* L12 Ni3Ge, under biaxial strain of -4.5% in the (111) plane: r2SCAN avg. Fermi velocity vF 1.744 10⁵ m/s, strain energy 69.12 meV per atom, average in-plane normal stress (+ tensile, − compressive) -24.68 GPa
* Mg2ZrPd [P4/mmm]: WC (remark: doubtful) avg. Fermi velocity vF 3.280 10⁵ m/s
* La2IrRh [Fm-3m, no. 225]: HSE06 (remark: doubtful) avg. Fermi velocity vF 5.261 10⁵ m/s
* VAgSi2 [P4/mmm]: r2SCAN (remark: doubtful) avg. Fermi velocity vF 3.486 10⁵ m/s
* AuInGa2 [P4/mmm, no. 123], with the lattice vectors of AuInSn2: HSE06 (remark: doubtful) avg. Fermi velocity vF 9.339 10⁵ m/s
* La2PtSe [R-3m, no. 166]: HSE06 (remark: doubtful) avg. Fermi velocity vF 3.408 10⁵ m/s
* MgAg2Sn [P4/mmm, no. 123]: PBEsol+SOC (remark: doubtful) avg. Fermi velocity vF 10.15 10⁵ m/s
* Hf2InGa [P4/mmm]: HSE06 (remark: doubtful) avg. Fermi velocity vF 6.039 10⁵ m/s
* ordered Ta0.5Nb0.5Pd [P4/mmm, no. 123]: TPSS (remark: doubtful) avg. Fermi velocity vF 4.729 10⁵ m/s
* ScZr2Al [P4/mmm, no. 123]: rVV10 (remark: doubtful) avg. Fermi velocity vF 2.205 10⁵ m/s
* CaRuAs [P-6m2, no. 187]: PBEsol (remark: doubtful) avg. Fermi velocity vF 3.408 10⁵ m/s
* AgYSn2 [P4/mmm, no. 123], with the lattice vectors of MgYSn2: r2SCAN (remark: doubtful) avg. Fermi velocity vF 6.825 10⁵ m/s
* Ca2AgGa [P4/mmm]: HSEsol (remark: doubtful) avg. Fermi velocity vF 6.333 10⁵ m/s
* KAs [Cmcm, no. 63]: PBEsol (remark: doubtful) avg. Fermi velocity vF 5.376 10⁵ m/s
* Sc2RuFe [P4/mmm]: WC (remark: doubtful) avg. Fermi velocity vF 2.941 10⁵ m/s
* Y2PdAg [P4/mmm, no. 123]: LDA (VWN) avg. Fermi velocity vF 5.495 10⁵ m/s
* CaLaCoCu [Amm2, no. 38]: PBEsol (remark: doubtful) avg. Fermi velocity vF 2.982 10⁵ m/s
* Ni2AgIn [P4/mmm]: HSE12s (remark: doubtful) avg. Fermi velocity vF 5.236 10⁵ m/s
* CuSi [Immm, no. 71], at p = 10 GPa: HSE06 (remark: doubtful) avg. Fermi velocity vF 9.928 10⁵ m/s
* Au3Cu [Pm-3m]: TASK avg. Fermi velocity vF 9.839 10⁵ m/s
* L12 PtPd3 [Pm-3m, no. 221], under biaxial strain of -1% in the (001) plane: r2SCAN (remark: doubtful) avg. Fermi velocity vF 2.615 10⁵ m/s
* cupric selenide [Pmmn, no. 59]: HSE12s (remark: doubtful) avg. Fermi velocity vF 6.333 10⁵ m/s
* Ru3Ir [Pmm2, no. 25]: OFR2 (remark: doubtful) avg. Fermi velocity vF 5.458 10⁵ m/s
* ordered W0.75Mo0.25 [Fm-3m, no. 225]: mBEEF avg. Fermi velocity vF 5.606 10⁵ m/s
* Ru2InSn [P4/mmm]: r2SCAN (remark: doubtful) avg. Fermi velocity vF 6.292 10⁵ m/s
* Ta2WTi [Fm-3m, no. 225]: r2SCAN (remark: doubtful) avg. Fermi velocity vF 4.633 10⁵ m/s
* ScZrRuCu [F-43m, no. 216], with the lattice vectors of ScZrRuIr: AM05 (remark: doubtful) avg. Fermi velocity vF 4.100 10⁵ m/s
* GaAg3 [P-6m2, no. 187], with the lattice vectors of AuAg3: r2SCAN (remark: doubtful) avg. Fermi velocity vF 11.45 10⁵ m/s
* Sn2SiC [P3m1, no. 156], [0001] axis strained uniaxially by -1%: PBEsol (remark: doubtful) avg. Fermi velocity vF 3.641 10⁵ m/s
* germanium antimonide [Fm-3m, no. 225], with the lattice vectors of AuSb: HSE06 (remark: doubtful) avg. Fermi velocity vF 15.37 10⁵ m/s
* AgPdZn2 [P4/mmm, no. 123]: WC (remark: doubtful) avg. Fermi velocity vF 9.477 10⁵ m/s
* MgCu2Sn [P4/mmm, no. 123]: LDA (remark: doubtful) avg. Fermi velocity vF 10.44 10⁵ m/s